1. Ca2TiIr3 (P63/mmc): r2SCAN meta-GGA resistivity × MFP, worst axis 14.8 ×10⁻¹⁶ Ω m²